Computed values

When a substitutional silicon impurity at the gallium site complexed with a gallium vacancy in zinc-blende GaP (charge 0, Cs symmetry, local vibrational mode: the highest of 4, mainly a stretch of P-Si) is calculated with r2SCAN (remark: the ground state's spin is unsure; a nearby empty level may soften the modes too much), the vibrational frequency in the harmonic approximation is 462 cm^-1, the vibrational wavenumber in the harmonic approximation using a cell with 64 sites and a single k point is 479 cm^-1 and the harmonic vibrational frequency with silicon-30 substituted for the defect's silicon-28 atom is 454 cm^-1.
We ran RPBE//rev-vdW-DF2 on the reaction Ir(EtCp)(cod)* → Ir(EtCp)* + cod* on Ir(111) precovered with 3.7 CO per nm² (1.61 nm² cell, cod: 1,5-cyclooctadiene) (remark: the barrier may be too high, as the path starts above the reactants' lowest state; a lower path, on which other bonds change too, may exist; DFT didn't follow the whole path) and found that its apparent activation barrier, referenced to the gas-phase reactant is 3.38 eV.
We ran r2SCAN on polar orthorhombic (Pca21) HfO2 with Sc on 6.25% of the cation sites and compensating vacancies on 1.56% of the O sites ((111) film at +1% biaxial strain, one quasi-random Hf30Sc2O63 cell, uniform polarization reversal through the tetragonal structure) (remark: the same calculation in r2SCAN+rVV10 missed its lab check; the tetragonal structure is distorted; real films switch at far lower fields) and found that its intrinsic E_c from the steepest slope of the path (forward) is 14.5 MV/cm and its ideal coercive field from the steepest point of the switching energy profile, backward is 15.0 MV/cm.
When an ordered monolayer of the carboxylic acid C12H24O2 (R-COOH → RCOO* + ½ H2, R = undecyl) on unfunctionalized RuAl(110) (molecules packed at 3.99 per nm², 1 to a cell) is calculated with rev-vdW-DF2 (remark: not checked against measurements; r2SCAN+rVV10's magnetism here may be an artefact), the per-molecule reaction energy ΔE_r (from the uncoated surface and gaseous reactant, ΔE_r < 0 favorable) is -2.16 eV, the area-normalized reaction energy with respect to the uncoated substrate and the vapor (negative values favorable) is -8.6 eV/nm² and the WF of the uncoated surface is 4.95 eV.
We ran HSE06 on r2SCAN geometries on an O atom (bonded to 2 In and 1 Ga; 2.84 Å from the defect) at an O vacancy holding one H (charge +1; as H on metal; the missing O was bonded to 2 In and 2 Ga; nearest metals Ga at 1.9 Å, In at 2.3 Å, Ga at 2.4 Å, In at 2.5 Å and Ga at 3.4 Å) in amorphous ternary oxide containing indium and gallium in a mole ratio of 3 to 1 (remark: such values missed their lab check; a learned potential made the glass; the structure isn't a minimum in HSE06; includes a lasting rearrangement of the glass) and found that its ¹⁷O quadrupole coupling C_Q (eQV_zz/h) is 5.51 MHz.
When the aqueous reaction [TaO(OH)₄(H₂O)]⁻ + C₄H₆O₅ → [Ta(C₄H₃O₅)(OH)₃]⁻ + 3 H₂O (ligand, in any protonation state: L-malate) is calculated with ωB97M-V/SMD//B3LYP-D4 with 12 explicit outer waters (remark: not checked against measurements, and ωB97M-V/SMD's mean absolute error on binding constants is 2.5 log units), the log_10 K (25 °C) is 11.7 and the Δ_rG⦵(25 °C) is -66.9 kJ/mol.
When a regular Si-O bond near the interface of SiO2 on the polar faces of Al0.25Ga0.75N (1.4 Å into the amorphous SiO2 from interface 2, the N face, (000-1), of Al0.25Ga0.75N against SiO2, total charge 0, reaction: Si-O + H2 → Si-H + H-O) is calculated with RPBE + transition-state theory with a kT/h prefactor (remark: one path at one site in one model; the bonds that change differ from those named; the products have a lower arrangement; not checked against measurements), the decadic logarithm of the ZPVE-corrected rate constant of the reverse reaction in s⁻¹ at 125 °C is -3.4 and the decadic logarithm of the ZPVE-corrected rate constant of the reverse reaction in s⁻¹ at 400 °C is 3.5.
When O on N's site with added H near the interface of Si3N4 on the polar faces of GaN (1.4 Å into the GaN from interface 1, the Ga face, (0001), of GaN against Si3N4) is calculated with r2SCAN (remark: one site in one model; includes a wider rearrangement of the stack; not checked against measurements), the energy required to remove the H atom to a free neutral atom at fixed defect charge +1 is -0.10 eV.
When the first transition state in the aqueous cleavage of the Ti-O bond of Ti(OH)3-OTi(OH)3 (a cluster model of TiO2) by acetic acid (3 further explicit waters, etchant at 1 mol/L, a path on which the metal first binds the new group; at this point: Ti-O forms) is calculated with ωB97M-V/SMD//B3LYP-D4, the Ti(central)–O(leaving) Wiberg index is 0.60, the net atomic charge of the titanium centre from intrinsic atomic orbitals is 1.48 e, the IAO partial charge of the leaving oxygen atom is -0.69 e and the Wiberg bond index of the forming Ti–O bond is 0.16.
We ran PBEsol ΔSCF on r2SCAN+rVV10 geometries on a surface Ti atom (bonded to 7 Si, and to O and C of the adsorbate; level with the adsorbate-free surface's top heavy atom) beside reacted Mo(CO)6 (split into C6MoO5 (on Si and Ti) and O (on Si and Ti)) on bare C54-TiSi2(001) (coverage 0.64 per nm²) (remark: its lab check passed, but had no case like this; the thin slab distorts; the surface is metastable, as it has a lower form; other products may be lower) and found that its Ti 2p3/2 core-level shift with respect to the substrate line is 0.64 eV.
When an F atom (bonded to C; F-C 1.36 Å; one of 3 alike) of intact adsorbed hexafluoroacetylacetone (enol) on clean m-HfO₂(001) (adsorption density 0.95 nm⁻²) is calculated with HSE06 ΔSCF on r2SCAN+rVV10 geometries (remark: not checked against measurements; the surface is metastable, as it has a lower form; at best metastable, as a reacted form is lower; a bond of the surface opens), the core-level F 1s binding-energy shift (relative to F bonded to C in gaseous Hhfac, F-C 1.35 Å) is -1.10 eV.
We ran DD-r2SCAN on a substitutional oxygen impurity at the arsenic site complexed with an arsenic vacancy in zinc-blende GaAs (spin state with total moment 1 μB for defect charge -1 and 0 μB for defect charge -2, metastable form of the defect at charge -1) (remark: one charge is never the lowest (negative U); the same atoms are lower as another defect; such values missed their lab check) and found that its Franck–Condon relaxation energy in charge state -1 after a vertical transition from charge state -2 is 0.38 eV and its Franck–Condon relaxation energy in charge state -2 after a vertical transition from charge state -1 is 0.56 eV.
When the reaction SiH4(g) → SiH3* + H* (dissociative adsorption; SiH3 goes to the In atom and H to the N atom) at two top atoms that face each other across a trough (bare In and bare N) on clean InN(10-10) (1.61 nm² cell) is calculated with RPBE//r2SCAN+rVV10 (remark: r2SCAN+rVV10 missed its lab check on barriers; a lower path may exist), the activation energy with respect to the adsorbed reactant is 0.52 eV, the relative energy of the transition state (zero = separated reactants) is 0.59 eV and the overall activation energy, largest rise from any state to a later one is 0.59 eV.
We ran PBE0-D4//rev-vdW-DF2 on solid Mg(C9H15BN)2 (C9H15BN has SMILES CC1=CB(N(C)C)C=C(C)[CH-]1) (molecular crystal in the P21/c structure, primitive cell of 2 formula units) (remark: the same calculation in rev-vdW-DF2 missed its lab check on differences between like compounds) and found that its magnitude of the static lattice energy (vibrations neglected) is 107.7 kJ/mol, its ΔH_sub(298 K) is 102.7 kJ/mol and its static sublimation energy (D4 dispersion term only) is 116.6 kJ/mol.
When a loss peak (mostly the O-H stretch of hydrogen-bonded OH bonded to Ta) in the infrared difference spectrum (after less before, reacting groups only, field normal to the surface, 20 cm-1 line width) of the step Ta-O-H* + HfCl4 → Ta-O-HfCl3* + HCl (earlier: TaCl5 binds at O-H and loses Cl as HCl, then H2O replaces the grafted group's Cl with OH, releasing HCl (four times)) on hydroxylated α-cristobalite SiO₂(101) (single silanols, 4.9 OH/nm²) (1.6 nm² supercell) is calculated with r2SCAN+rVV10 (remark: not checked against measurements; the product may have lower forms), the I_IR lost per cell (one line of equal height) is 190 km/mol.
We ran r2SCAN on an H atom (neighbours In at 1.78 Å (which has 4 O), In at 2.00 Å (5 O); nearest O at 2.55 and 2.58 Å) at an O vacancy holding one H (charge -1; as H on metal; the missing O was bonded to 3 In; nearest metals In at 1.9 Å, In at 2.0 Å, In at 2.7 Å, Zn at 3.0 Å and Zn at 3.1 Å) in amorphous ternary oxide containing indium and zinc in a mole ratio of 2 to 1 (remark: such values missed their lab check, which had only other elements; a learned potential made the glass; it may ionize in a larger cell; metals trap two of the electrons, and in HSE06 such forms are almost never as stable as charge +1) and found that its ²H NMR quadrupolar coupling parameter C_Q is 0.061 MHz and its η (EFG) is 0.27.
We ran PBEsol on HSE06 geometries on a substitutional nickel impurity at the boron site in cubic BN (F4̄3m) (charge -1, spin 1, about Cs symmetry, nucleus: Ni with 4 N at 1.81 to 1.82 Å, part of the defect and with the most spin) (remark: not checked against measurements) and found that its nuclear quadrupole coupling constant e²qQ/h of ⁶¹Ni is -61.4 MHz.
We ran r2SCAN+rVV10//rev-vdW-DF2 on the reaction Ti(NH3)CpCl* → Ti(HCl)(NH2)(Cp)* on N/Ti-terminated TiN(100) (remark: this method puts whole depositions too far uphill) and found that its ΔE_rxn (species adsorbed separately) is 3.23 eV.
We ran r2SCAN-D4/SMD//B3LYP-D4 with 12 explicit outer waters on the reaction [TaO(OH)₃(H₂O)₂] + C₅H₉NO₂ ⇌ [Ta(C₅H₉NO₂)(OH)₅] + H₂O in aqueous solution (ligand, in any protonation state: L-prolinate) (remark: not checked against measurements, and ωB97M-V/SMD's mean absolute error on binding constants is 2.5 log units) and found that its log_10 K (25 °C) is -0.7.
We ran PBEsol on r2SCAN geometries on Cu migration by the vacancy mechanism in Mo3Al (Pm-3n) (on Mo's site, paired with a vacancy of Mo) (remark: not checked against measurements; an upper bound; activation energies built on it missed their lab check) and found that its diffusion barrier along [010] is 3.16 eV, its upper limit on the migration energy for diffusion in all three dimensions is 3.33 eV and its highest saddle-point energy for solute jumps, relative to the most stable solute–vacancy pair is 1.80 eV.
When the abstraction Al(C₂H₅)₃(g) + Br(g) → Al(CH₃CH)(C₂H₅)₂(g) + HBr(g) is calculated with collision-limit rate theory on PW6B95-D3(BJ)//ωB97X-D3(BJ) (remark: no saddle was found, and the real rate may be far lower; the pair may be trapped as a complex), the log10 rate constant (upper bound, cm3 molecule-1 s-1, 100 °C, high-P limit) is -10.5, the log10 rate constant (upper bound, cm3 molecule-1 s-1, 200 °C, high-P limit) is -10.0, the log10 rate constant (upper bound, cm3 molecule-1 s-1, 300 °C, high-P limit) is -9.7 and the log10 rate constant (upper bound, cm3 molecule-1 s-1, 400 °C, high-P limit) is -9.5.
We ran r2SCAN on carbon in an interstitial position complexed with a zirconium vacancy in orthorhombic ZrSi (Cmcm) (remark: not checked against measurements) and found that its defect formation energy relative to the lowest-energy C site at the Zr-rich limit where a native defect becomes spontaneous is 6.21 eV, its defect formation energy relative to the lowest-energy C site at the Si-rich limit where a native defect becomes spontaneous is 0.31 eV and its defect formation energy relative to the lowest-energy C site, with chemical potentials halfway between their extremes is 2.32 eV.
When an In atom (neighbours O at 2.03, 2.09, 2.10, 2.17 and 2.22 Å; nearest metal In at 3.14 Å; 2.25 Å from the defect) at an O vacancy with one H 2.9 Å away (charge 0; as H on metal; the missing O was bonded to 3 In and 1 Zn; the metals nearest to the vacant site are In at 2.1 Å, In at 2.2 Å, Zn at 2.3 Å, In at 2.3 Å and In at 3.6 Å) in amorphous In-Ga-Zn oxide (In:Ga:Zn = 4:1:1) is calculated with r2SCAN (remark: a learned potential made the glass; it may ionize in a larger cell; this form is never the stable one in HSE06), the s-like net spin within the atom's PAW radius is 0.009 electrons, the n_p↑ − n_p↓ within the atomic PAW sphere is 0.008 electrons and the spin-up minus spin-down d occupation in the atom's PAW sphere is 0.004 electrons.
We ran transition-state theory on RPBE with r2SCAN+rVV10's prefactor on a single Ta adatom on Rh(100) (remark: the same calculation in r2SCAN+rVV10 missed its lab check on barriers; the adatom is metastable, as it's lower once it enters or rearranges the surface; the prefactor is assumed, and may be tenfold off) and found that its rate constant k_ex(25 °C) per path for exchange with a surface atom is 1.7e-05 s⁻¹, its rate constant k_ex(100 °C) per path for exchange with a surface atom is 0.046 s⁻¹, its rate constant k_ex(250 °C) per path for exchange with a surface atom is 370 s⁻¹ and its rate constant k_ex(400 °C) per path for exchange with a surface atom is 55000 s⁻¹.